Calculated properties

| formula | functional | remark | result |
|---|---|---|---|
| BeO(10−10) (wurtzite structure)/Ni(001) interface | r2SCAN+rVV10 with HSE06 band edges | - | n-type SBH 5.22 eV |
| Fm-3m Ag(110) contact to Immm LiC(112), fit 4 | r2SCAN+rVV10 with HSE06 band edges | this method failed a lab check: a barrier's change between two metals on one substrate | n-type SBH 0.801 eV; p-type SBH 3.84 eV |
| Fm-3m Cu(110) contact to R3c Ag3AsSe3(11-20) | r2SCAN+rVV10 with HSE06 band edges | this method failed a lab check: a barrier's change between two metals on one substrate | n-type SBH 0.644 eV; p-type SBH 0.702 eV |
| Fm-3m TiN(100) on I-42d ZnGeP2(110) | r2SCAN+rVV10 with HSE06 band edges | this method failed a lab check: a barrier's change between two metals on one substrate | n-type SBH 1.44 eV; p-type SBH 0.425 eV |
| 1L MoTe2 supported on Al(111) | r2SCAN+rVV10 with HSE06 band edges | this method failed a lab check: a barrier's change between two contacts, against spectra | n-type SBH 0.448 eV; p-type SBH 0.928 eV |
| TixZr1−xO2 (x = 0.8) deposited on GaN | r2SCAN with hybrid band edges | a learned potential made the glass; this method failed a lab check: barrier for electrons | conduction band offset (Ti0.8Zr0.2O2 relative to GaN) 0.762 eV |
| P63/mmc Ti2InN(0001) contact to P-421m BaS3(100) | r2SCAN+rVV10 with HSE06 band edges | this method failed a lab check: a barrier's change between two metals on one substrate | n-type SBH 2.08 eV; p-type SBH 0.370 eV |
| Ir(111) on MgCO3(10−14) (calcite structure) | r2SCAN+rVV10 with HSE06 band edges | - | n-type SBH 3.44 eV |
| R-3m Pt2Te3(0001) contact to Pnma GdAlO3(110) | r2SCAN+rVV10 with HSE06 band edges | this method failed a lab check: a barrier's change between two metals on one substrate; 4f levels left out | n-type SBH 3.86 eV; p-type SBH 2.98 eV |
| CdTe(110) contacted by Tm | r2SCAN with HSE06 band edges | this method failed a lab check: a barrier's change between two contacts on one III–V crystal; this method failed a lab check: a barrier's change between two nitrides or other such compounds on Si or Ge; 4f levels left out | n-type SBH -0.345 eV; p-type SBH 1.59 eV |
| P4/mmm CoPt(001) contact to Cmcm SnSe(010) | r2SCAN+rVV10 with HSE06 band edges | this method failed a lab check: a barrier's change between two metals on one substrate | n-type SBH 0.120 eV; p-type SBH 0.369 eV |
| 1L MoSi2N4 supported on Sc(0001) | r2SCAN+rVV10 with HSE06 band edges | this method failed a lab check: a barrier's change between two contacts, against spectra | n-type SBH -0.118 eV; p-type SBH 2.49 eV |